[hybrid DFT (HSE06)] As dangling bond (backed by one As, one Ga and one In) with added NH2 near the interface of Al2O3 on As-terminated In0.5Ga0.5As(001), 1.3 Å into the In0.5Ga0.5As from interface 2, the lower As-terminated (001) face of In0.5Ga0.5As against Al2O3 (remark: one site in one model; the site was built around H, so may be tight; a lower structure may be missing; the passivant also bonds to other atoms; the defect moves or rebonds away from this site; its depth differs with its charge; not checked against measurements): binding energy (positive if bound) relative to a free NH2 radical (charge -1 before and after) = 1.96 eV
[HISS] Ge dangling bond (backed by two Ge and one Si) with added NH2 near the interface of SiO2 on relaxed Si0.25Ge0.75(001), 0.5 Å into the Si0.25Ge0.75 from interface 2 (remark: one site in one model; the site was built around H, so may be tight; a lower structure may be missing; not checked against measurements): binding energy (positive if bound) relative to a free NH2 radical (charge 0 before and after) = 3.00 eV, binding energy (positive if bound) relative to a free NH2 radical (Fermi level at the VBM of Si0.25Ge0.75) = 3.00 eV, binding energy (positive if bound) relative to a free NH2 radical (Fermi level at mid-gap of Si0.25Ge0.75) = 2.74 eV, binding energy (positive if bound) relative to a free NH2 radical (Fermi level at the CBM of Si0.25Ge0.75) = 2.19 eV
[HISS] Si dangling bond (backed by three C) with added NH2 near the interface of nitrided SiO2 on the polar faces of 4H-SiC, 0.7 Å into the 4H-SiC from interface 1, the Si face, (0001), of 4H-SiC against nitrided SiO2 (remark: one site in one model; the site was built around H, so may be tight; a lower structure may be missing; the passivant also bonds to other atoms; its rebonding leaves an atom further out short of a bond; its depth differs with its charge; not checked against measurements): binding energy (positive if bound) relative to a free NH2 radical (charge +1 before and after) = 0.36 eV
[DFT (r2SCAN)] Si dangling bond (backed by three O) with added NH2 near the interface of SiO2 on Si(110), 4.3 Å into the amorphous SiO2 from interface 2 (remark: one site in one model; the site was built around H, so may be tight; a lower structure may be missing; not checked against measurements): binding energy (positive if bound) relative to a free NH2 radical (charge 0 before and after) = 4.95 eV, binding energy (positive if bound) relative to a free NH2 radical (Fermi level at the VBM of Si) = 4.41 eV, binding energy (positive if bound) relative to a free NH2 radical (Fermi level at mid-gap of Si) = 4.79 eV, binding energy (positive if bound) relative to a free NH2 radical (Fermi level at the CBM of Si) = 4.95 eV